Simulation summary

We ran LAK on r2SCAN geometries on an O atom (bonded to 3 Ga; 2.62 Å from the defect) at an O vacancy (charge 0; the missing O was bonded to 3 Ga; nearest metals Ga at 1.4 Å, Ga at 1.5 Å, Ga at 2.3 Å, Ga at 3.3 Å and Ga at 3.3 Å) in amorphous Ga2O3 (remark: such values missed their lab check; a learned potential made the glass) and found that its quadrupole coupling C_Q of ¹⁷O is 5.03 MHz.

We ran r2SCAN with semicore states on an O atom (bonded to 4 In at 2.10 to 2.35 Å) in amorphous ternary oxide containing indium and zinc in a mole ratio of 5 to 1 (defect-free, quenched sample 6) (remark: such values missed their lab check; a learned potential made the glass) and found that its quadrupole coupling C_Q of ¹⁷O is 1.54 MHz.